Relaxed structures from a DFT study of a neutral Zn atom on Ga's site in clean GaSb(110)

They can include metastable forms and reference structures, such as a clean host or a free molecule. Learned potentials proposed many of the starting structures, and made any amorphous part.

A slab (Ga53H12Sb54Zn, net moment 0.9 μB), relaxed in r2SCAN+rVV10 with the first 24 atoms held:
120
Lattice="12.9505 0 0 0 12.2098 0 0 0 32.5" pbc="T T F"
H 2.158 3.586 6
H 6.475 3.586 6
H 10.792 3.586 6
H 2.158 9.691 6
H 6.475 9.691 6
H 10.792 9.691 6
H 0 0.906 6.122
H 4.317 0.906 6.122
H 8.634 0.906 6.122
H 0 7.011 6.122
H 4.317 7.011 6.122
H 8.634 7.011 6.122
Ga 0 0 7.404
Ga 4.317 0 7.404
Ga 8.634 0 7.404
Sb 2.158 4.579 7.404
Sb 6.475 4.579 7.404
Sb 10.792 4.579 7.404
Ga 0 6.105 7.404
Ga 4.317 6.105 7.404
Ga 8.634 6.105 7.404
Sb 2.158 10.684 7.404
Sb 6.475 10.684 7.404
Sb 10.792 10.684 7.404
Ga 2.159 2.967 9.509
Ga 6.475 2.967 9.509
Ga 10.792 2.967 9.508
Ga 2.159 9.071 9.508
Ga 6.475 9.071 9.508
Ga 10.792 9.071 9.508
Sb 0 1.442 9.582
Sb 4.317 1.441 9.583
Sb 8.633 1.442 9.582
Sb 0 7.546 9.583
Sb 4.317 7.546 9.583
Sb 8.633 7.546 9.583
Sb 2.159 4.487 11.682
Sb 6.475 4.487 11.682
Sb 10.792 4.487 11.681
Ga 0 6.014 11.725
Ga 4.317 6.014 11.726
Ga 8.633 6.014 11.725
Sb 2.159 10.592 11.681
Sb 6.475 10.592 11.681
Sb 10.792 10.592 11.68
Ga 0 12.119 11.723
Ga 4.317 12.119 11.726
Ga 8.634 12.119 11.723
Sb 0 1.44 13.865
Sb 4.317 1.44 13.868
Sb 8.633 1.441 13.865
Ga 2.159 2.969 13.854
Ga 6.475 2.969 13.854
Ga 10.792 2.969 13.853
Sb 0 7.545 13.868
Sb 4.317 7.545 13.869
Sb 8.634 7.545 13.868
Ga 2.159 9.073 13.853
Ga 6.475 9.073 13.853
Ga 10.792 9.074 13.851
Sb 2.159 4.491 16.018
Sb 6.474 4.491 16.018
Sb 10.792 4.492 16.017
Ga 0.002 6.02 16.024
Ga 4.317 6.021 16.028
Ga 8.632 6.02 16.024
Sb 2.159 10.596 16.017
Sb 6.475 10.596 16.017
Sb 10.792 10.597 16.015
Ga 0 12.125 16.02
Ga 4.317 12.125 16.025
Ga 8.634 12.125 16.02
Sb 0.002 1.451 18.16
Sb 4.317 1.451 18.167
Sb 8.632 1.45 18.16
Ga 2.16 2.985 18.204
Ga 6.474 2.985 18.204
Ga 10.792 2.98 18.197
Sb 0.003 7.554 18.167
Sb 4.317 7.551 18.172
Sb 8.631 7.554 18.167
Ga 2.162 9.084 18.198
Ga 6.471 9.084 18.199
Ga 10.792 9.078 18.19
Ga 0.007 6.03 20.327
Ga 8.627 6.03 20.326
Ga -0.001 12.13 20.311
Ga 4.317 12.144 20.331
Ga 8.635 12.13 20.311
Sb 2.167 4.499 20.369
Sb 6.467 4.499 20.368
Sb 10.792 4.497 20.362
Ga 4.317 6.058 20.359
Sb 2.162 10.598 20.364
Sb 6.472 10.598 20.365
Sb 10.792 10.593 20.354
Sb 0.007 1.483 22.444
Sb 8.626 1.483 22.444
Sb 4.317 1.509 22.466
Sb 4.317 7.544 22.529
Sb 0.009 7.585 22.472
Sb 8.625 7.586 22.471
Ga 10.792 3.013 22.586
Ga 2.149 3.051 22.629
Ga 6.484 3.051 22.628
Ga 2.188 9.107 22.589
Ga 6.446 9.107 22.589
Ga 10.793 9.116 22.582
Ga 0.003 11.697 24.136
Ga 4.317 11.708 24.142
Ga 8.631 11.697 24.136
Ga 0.001 5.565 24.159
Zn 4.312 5.565 24.218
Ga 8.637 5.566 24.157
Sb 2.145 4.33 24.928
Sb 6.487 4.337 24.922
Sb 10.793 4.301 24.917
Sb 2.16 10.423 24.914
Sb 6.474 10.423 24.914
Sb 10.792 10.42 24.909

A slab (Ga53H12Sb54Zn), relaxed in r2SCAN+rVV10 with the first 24 atoms held:
120
Lattice="12.9505 0 0 0 12.2098 0 0 0 32.5" pbc="T T F"
H 2.158 3.586 6
H 6.475 3.586 6
H 10.792 3.586 6
H 2.158 9.691 6
H 6.475 9.691 6
H 10.792 9.691 6
H 0 0.906 6.122
H 4.317 0.906 6.122
H 8.634 0.906 6.122
H 0 7.011 6.122
H 4.317 7.011 6.122
H 8.634 7.011 6.122
Ga 0 0 7.404
Ga 4.317 0 7.404
Ga 8.634 0 7.404
Sb 2.158 4.579 7.404
Sb 6.475 4.579 7.404
Sb 10.792 4.579 7.404
Ga 0 6.105 7.404
Ga 4.317 6.105 7.404
Ga 8.634 6.105 7.404
Sb 2.158 10.684 7.404
Sb 6.475 10.684 7.404
Sb 10.792 10.684 7.404
Ga 2.159 2.967 9.509
Ga 6.475 2.967 9.509
Ga 10.793 2.967 9.509
Ga 2.159 9.072 9.509
Ga 6.476 9.072 9.509
Ga 10.793 9.072 9.509
Sb 0 1.441 9.584
Sb 4.317 1.441 9.584
Sb 8.634 1.441 9.583
Sb 0.001 7.546 9.582
Sb 4.317 7.546 9.582
Sb 8.634 7.546 9.583
Sb 2.159 4.486 11.682
Sb 6.476 4.487 11.681
Sb 10.793 4.487 11.681
Ga 0.001 6.015 11.724
Ga 4.318 6.015 11.725
Ga 8.635 6.015 11.725
Sb 2.159 10.593 11.681
Sb 6.476 10.592 11.682
Sb 10.793 10.592 11.681
Ga 0.001 12.121 11.729
Ga 4.318 12.121 11.729
Ga 8.635 12.12 11.726
Sb 0.002 1.44 13.872
Sb 4.318 1.44 13.872
Sb 8.635 1.442 13.867
Ga 2.161 2.971 13.858
Ga 6.476 2.971 13.855
Ga 10.795 2.971 13.855
Sb 0.002 7.545 13.865
Sb 4.318 7.545 13.866
Sb 8.635 7.545 13.868
Ga 2.161 9.075 13.853
Ga 6.477 9.075 13.855
Ga 10.794 9.076 13.855
Sb 2.161 4.487 16.023
Sb 6.477 4.489 16.02
Sb 10.795 4.49 16.02
Ga 0.006 6.019 16.02
Ga 4.318 6.019 16.022
Ga 8.637 6.019 16.024
Sb 2.161 10.599 16.015
Sb 6.477 10.599 16.017
Sb 10.795 10.6 16.017
Ga 0.005 12.131 16.036
Ga 4.319 12.13 16.036
Ga 8.637 12.128 16.025
Sb 8.638 1.448 18.166
Sb 0.013 1.452 18.179
Sb 4.312 1.451 18.179
Ga 2.164 3.007 18.233
Ga 6.476 2.977 18.204
Ga 10.802 2.977 18.203
Sb 0.003 7.556 18.156
Sb 4.32 7.555 18.159
Sb 8.637 7.553 18.165
Ga 2.164 9.087 18.196
Ga 6.479 9.084 18.196
Ga 10.799 9.085 18.195
Ga 0.031 6.017 20.301
Ga 4.302 6.015 20.304
Ga 8.642 6.015 20.315
Ga 8.642 12.122 20.317
Sb 2.163 4.47 20.419
Sb 6.474 4.487 20.369
Sb 10.806 4.488 20.368
Sb 2.165 10.607 20.355
Sb 6.471 10.599 20.36
Sb 10.808 10.599 20.359
Ga 0.011 12.159 20.361
Ga 4.323 12.159 20.362
Sb 0.013 7.568 22.448
Sb 4.323 7.568 22.449
Sb 0.071 1.525 22.48
Sb 4.263 1.524 22.483
Sb 8.643 1.474 22.451
Sb 8.644 7.579 22.454
Ga 6.468 2.98 22.589
Ga 10.821 2.981 22.588
Ga 2.169 9.116 22.574
Ga 6.48 9.114 22.584
Ga 10.811 9.115 22.584
Zn 2.17 3.111 22.705
Ga 8.648 5.569 24.14
Ga 0.006 11.703 24.117
Ga 4.344 11.703 24.118
Ga 8.648 11.68 24.138
Ga 0.05 5.591 24.181
Ga 4.295 5.59 24.181
Sb 6.481 4.306 24.901
Sb 10.812 4.305 24.901
Sb 2.173 10.423 24.889
Sb 6.486 10.405 24.914
Sb 10.809 10.407 24.913
Sb 2.171 4.374 25.042

A slab (Ga53H12Sb54Zn), relaxed in r2SCAN+rVV10 with the first 24 atoms held:
120
Lattice="12.9505 0 0 0 12.2098 0 0 0 32.5" pbc="T T F"
H 2.158 3.586 6
H 6.475 3.586 6
H 10.792 3.586 6
H 2.158 9.691 6
H 6.475 9.691 6
H 10.792 9.691 6
H 0 0.906 6.122
H 4.317 0.906 6.122
H 8.634 0.906 6.122
H 0 7.011 6.122
H 4.317 7.011 6.122
H 8.634 7.011 6.122
Ga 0 0 7.404
Ga 4.317 0 7.404
Ga 8.634 0 7.404
Sb 2.158 4.579 7.404
Sb 6.475 4.579 7.404
Sb 10.792 4.579 7.404
Ga 0 6.105 7.404
Ga 4.317 6.105 7.404
Ga 8.634 6.105 7.404
Sb 2.158 10.684 7.404
Sb 6.475 10.684 7.404
Sb 10.792 10.684 7.404
Ga 2.159 2.967 9.509
Ga 6.476 2.968 9.51
Ga 10.793 2.968 9.51
Ga 2.159 9.073 9.509
Ga 6.476 9.073 9.509
Ga 10.793 9.072 9.509
Sb 0 1.441 9.582
Sb 4.317 1.441 9.583
Sb 8.634 1.441 9.582
Sb 0.001 7.546 9.583
Sb 4.317 7.546 9.581
Sb 8.634 7.546 9.583
Sb 2.161 4.487 11.683
Sb 6.476 4.487 11.683
Sb 10.793 4.49 11.682
Ga 0.004 6.016 11.727
Ga 4.319 6.017 11.724
Ga 8.634 6.016 11.727
Sb 2.159 10.593 11.682
Sb 6.477 10.593 11.682
Sb 10.793 10.592 11.683
Ga 0.002 12.121 11.725
Ga 4.319 12.121 11.727
Ga 8.636 12.121 11.726
Sb 0.002 1.444 13.866
Sb 4.319 1.443 13.869
Sb 8.635 1.444 13.867
Ga 2.163 2.976 13.862
Ga 6.478 2.976 13.863
Ga 10.796 2.973 13.856
Sb 0.005 7.544 13.871
Sb 4.319 7.544 13.865
Sb 8.633 7.544 13.871
Ga 2.165 9.076 13.857
Ga 6.477 9.076 13.857
Ga 10.796 9.069 13.853
Sb 2.172 4.494 16.026
Sb 6.47 4.494 16.027
Sb 10.796 4.496 16.019
Ga 0.014 6.019 16.03
Ga 8.633 6.02 16.03
Ga 4.323 6.051 16.044
Sb 2.161 10.601 16.019
Sb 6.48 10.6 16.02
Sb 10.796 10.59 16.016
Ga 0.003 12.124 16.017
Ga 4.323 12.13 16.028
Ga 8.643 12.123 16.019
Sb 0.006 1.448 18.155
Sb 8.641 1.448 18.156
Sb 4.325 1.462 18.164
Ga 2.16 2.99 18.22
Ga 6.495 2.99 18.222
Ga 10.802 2.98 18.198
Sb 4.321 7.53 18.206
Sb 0.017 7.557 18.17
Sb 8.63 7.556 18.171
Ga 2.194 9.076 18.191
Ga 6.458 9.074 18.194
Ga 10.801 9.072 18.195
Ga 0.034 6.009 20.315
Zn 4.332 6.037 20.342
Ga 8.626 6.008 20.316
Ga 0.017 12.132 20.309
Ga 4.33 12.139 20.315
Ga 8.644 12.131 20.31
Sb 2.201 4.52 20.356
Sb 6.452 4.519 20.358
Sb 10.803 4.507 20.357
Sb 2.171 10.595 20.364
Sb 6.483 10.594 20.365
Sb 10.803 10.596 20.357
Sb 4.331 7.604 22.438
Sb 0.015 1.48 22.453
Sb 4.333 1.502 22.451
Sb 8.652 1.478 22.455
Sb 0.027 7.594 22.452
Sb 8.637 7.594 22.452
Ga 2.164 3.039 22.557
Ga 6.508 3.037 22.556
Ga 10.81 3.021 22.573
Ga 2.193 9.137 22.615
Ga 6.474 9.136 22.616
Ga 10.809 9.118 22.584
Ga 0.025 5.594 24.141
Ga 4.337 5.642 24.136
Ga 8.648 5.594 24.141
Ga 0.016 11.707 24.157
Ga 4.338 11.725 24.154
Ga 8.66 11.704 24.158
Sb 2.188 4.32 24.897
Sb 6.482 4.32 24.896
Sb 10.811 4.313 24.906
Sb 2.176 10.449 24.94
Sb 6.496 10.448 24.94
Sb 10.812 10.41 24.919

A slab (Ga53H12Sb54Zn), relaxed in r2SCAN+rVV10 with the first 24 atoms held:
120
Lattice="12.9505 0 0 0 12.2098 0 0 0 32.5" pbc="T T F"
H 2.158 3.586 6
H 6.475 3.586 6
H 10.792 3.586 6
H 2.158 9.691 6
H 6.475 9.691 6
H 10.792 9.691 6
H 0 0.906 6.122
H 4.317 0.906 6.122
H 8.634 0.906 6.122
H 0 7.011 6.122
H 4.317 7.011 6.122
H 8.634 7.011 6.122
Ga 0 0 7.404
Ga 4.317 0 7.404
Ga 8.634 0 7.404
Sb 2.158 4.579 7.404
Sb 6.475 4.579 7.404
Sb 10.792 4.579 7.404
Ga 0 6.105 7.404
Ga 4.317 6.105 7.404
Ga 8.634 6.105 7.404
Sb 2.158 10.684 7.404
Sb 6.475 10.684 7.404
Sb 10.792 10.684 7.404
Ga 2.159 2.967 9.506
Ga 6.474 2.967 9.509
Ga 10.795 2.967 9.509
Ga 2.16 9.073 9.51
Ga 6.477 9.073 9.509
Ga 10.793 9.072 9.509
Sb 0.001 1.439 9.584
Sb 4.316 1.439 9.584
Sb 8.634 1.443 9.582
Sb 0 7.546 9.582
Sb 4.318 7.546 9.582
Sb 8.634 7.545 9.583
Sb 2.16 4.485 11.675
Sb 6.474 4.484 11.683
Sb 10.796 4.484 11.683
Ga 0.005 6.016 11.726
Ga 4.317 6.016 11.726
Ga 8.636 6.008 11.722
Sb 2.159 10.594 11.682
Sb 6.477 10.595 11.681
Sb 10.792 10.595 11.68
Ga 0.003 12.125 11.733
Ga 4.318 12.125 11.733
Ga 8.636 12.124 11.727
Ga 6.484 9.07 13.847
Ga 10.791 9.071 13.847
Sb 0.011 1.44 13.876
Sb 4.31 1.44 13.876
Sb 8.636 1.441 13.87
Ga 2.163 2.997 13.866
Ga 6.473 2.966 13.858
Ga 10.803 2.966 13.859
Sb 0 7.549 13.865
Sb 4.32 7.547 13.867
Sb 8.636 7.535 13.865
Ga 2.163 9.079 13.857
Sb 2.16 4.466 16.043
Sb 6.469 4.487 16.022
Sb 10.806 4.489 16.021
Ga 0.032 6.009 16.008
Ga 4.298 6.006 16.011
Ga 8.639 6.005 16.02
Sb 2.164 10.607 16.015
Sb 6.481 10.588 16.01
Sb 10.797 10.589 16.01
Ga 4.337 12.133 16.046
Ga 8.641 12.12 16.025
Ga 12.947 12.133 16.045
Sb 0.042 1.469 18.156
Sb 4.288 1.468 18.157
Sb 8.642 1.452 18.158
Ga 6.466 2.946 18.189
Ga 10.823 2.948 18.188
Zn 2.17 2.982 18.198
Sb 0.012 7.543 18.159
Sb 4.319 7.544 18.159
Sb 8.641 7.55 18.158
Ga 2.168 9.084 18.187
Ga 6.48 9.076 18.19
Ga 10.808 9.076 18.19
Sb 2.168 4.475 20.328
Sb 6.475 4.496 20.342
Sb 10.814 4.497 20.342
Ga 0.041 6.025 20.326
Ga 4.302 6.025 20.326
Ga 8.647 6.019 20.309
Ga 0.008 12.145 20.288
Ga 4.34 12.144 20.287
Ga 8.648 12.127 20.304
Sb 2.171 10.607 20.351
Sb 6.486 10.591 20.36
Sb 10.805 10.593 20.359
Sb 0.028 1.495 22.442
Sb 4.318 1.494 22.442
Sb 8.648 1.489 22.445
Sb 0.012 7.594 22.465
Sb 4.334 7.593 22.466
Sb 8.649 7.579 22.459
Ga 6.485 3.025 22.567
Ga 10.814 3.025 22.566
Ga 2.175 3.072 22.576
Ga 2.175 9.136 22.579
Ga 6.496 9.127 22.589
Ga 10.804 9.129 22.589
Ga 8.653 5.581 24.15
Ga 0.019 11.712 24.136
Ga 4.334 11.712 24.136
Ga 8.651 11.709 24.143
Ga 0.025 5.596 24.158
Ga 4.329 5.596 24.158
Sb 2.176 4.314 24.946
Sb 6.489 4.304 24.912
Sb 10.814 4.303 24.912
Sb 2.175 10.432 24.913
Sb 6.491 10.432 24.917
Sb 10.809 10.433 24.917

A slab (Ga53H12Sb54Zn), relaxed in r2SCAN+rVV10 with the first 24 atoms held:
120
Lattice="12.9505 0 0 0 12.2098 0 0 0 32.5" pbc="T T F"
H 2.158 3.586 6
H 6.475 3.586 6
H 10.792 3.586 6
H 2.158 9.691 6
H 6.475 9.691 6
H 10.792 9.691 6
H 0 0.906 6.122
H 4.317 0.906 6.122
H 8.634 0.906 6.122
H 0 7.011 6.122
H 4.317 7.011 6.122
H 8.634 7.011 6.122
Ga 0 0 7.404
Ga 4.317 0 7.404
Ga 8.634 0 7.404
Sb 2.158 4.579 7.404
Sb 6.475 4.579 7.404
Sb 10.792 4.579 7.404
Ga 0 6.105 7.404
Ga 4.317 6.105 7.404
Ga 8.634 6.105 7.404
Sb 2.158 10.684 7.404
Sb 6.475 10.684 7.404
Sb 10.792 10.684 7.404
Ga 2.16 2.991 9.52
Ga 6.469 2.965 9.51
Ga 10.801 2.966 9.511
Ga 2.16 9.075 9.511
Ga 6.48 9.07 9.505
Ga 10.791 9.07 9.505
Sb 0.008 1.439 9.585
Sb 4.309 1.439 9.585
Sb 8.634 1.443 9.583
Sb 4.32 7.549 9.581
Sb 8.634 7.54 9.584
Sb 12.948 7.55 9.58
Sb 2.158 4.462 11.704
Sb 6.465 4.485 11.684
Sb 10.804 4.486 11.684
Ga 0.03 6.006 11.71
Ga 4.293 6.005 11.711
Ga 8.636 6 11.721
Sb 2.16 10.604 11.678
Sb 6.477 10.588 11.675
Sb 10.794 10.589 11.675
Ga 4.33 12.131 11.744
Ga 8.638 12.118 11.724
Ga 12.945 12.132 11.743
Ga 6.459 2.941 13.844
Ga 10.818 2.942 13.843
Zn 2.164 2.981 13.85
Ga 2.164 9.078 13.843
Ga 6.476 9.069 13.845
Ga 10.803 9.069 13.845
Sb 8.636 1.447 13.86
Sb 0.039 1.464 13.858
Sb 4.282 1.463 13.858
Sb 0.008 7.536 13.86
Sb 4.315 7.536 13.862
Sb 8.637 7.541 13.86
Sb 2.162 4.475 15.982
Sb 6.469 4.495 15.997
Sb 10.808 4.496 15.997
Ga 0.034 6.017 16.025
Ga 4.297 6.015 16.026
Ga 8.64 6.011 16.01
Sb 2.165 10.611 16.004
Sb 6.481 10.594 16.011
Sb 10.799 10.595 16.011
Ga 0 12.14 15.987
Ga 4.336 12.139 15.985
Ga 8.642 12.125 16.007
Sb 0.017 1.458 18.144
Sb 4.315 1.458 18.143
Sb 8.641 1.458 18.15
Ga 2.168 3.016 18.173
Ga 6.478 2.984 18.173
Ga 10.808 2.985 18.172
Sb 0.005 7.567 18.157
Sb 4.327 7.567 18.158
Sb 8.641 7.554 18.154
Ga 2.168 9.096 18.177
Ga 6.489 9.089 18.188
Ga 10.798 9.091 18.189
Sb 6.482 4.499 20.349
Sb 10.805 4.499 20.349
Ga 0.014 6.04 20.308
Ga 4.326 6.04 20.308
Ga 8.645 6.033 20.308
Ga 8.644 12.148 20.305
Ga 0.012 12.15 20.3
Ga 4.327 12.15 20.299
Sb 2.168 4.5 20.365
Sb 2.168 10.61 20.351
Sb 6.485 10.611 20.355
Sb 10.801 10.612 20.355
Sb 0.013 1.491 22.458
Sb 4.327 1.491 22.457
Sb 8.645 1.493 22.458
Sb 0.011 7.596 22.461
Sb 4.329 7.596 22.461
Sb 8.645 7.595 22.457
Ga 2.17 3.037 22.59
Ga 6.485 3.034 22.576
Ga 10.806 3.033 22.576
Ga 2.171 9.139 22.576
Ga 6.487 9.139 22.579
Ga 10.804 9.139 22.579
Ga 8.647 5.6 24.149
Ga 0.013 11.704 24.149
Ga 4.331 11.704 24.148
Ga 8.646 11.706 24.149
Ga 0.016 5.601 24.154
Ga 4.328 5.601 24.155
Sb 2.171 4.319 24.934
Sb 6.488 4.317 24.919
Sb 10.805 4.317 24.918
Sb 2.171 10.422 24.919
Sb 6.489 10.422 24.922
Sb 10.804 10.423 24.922
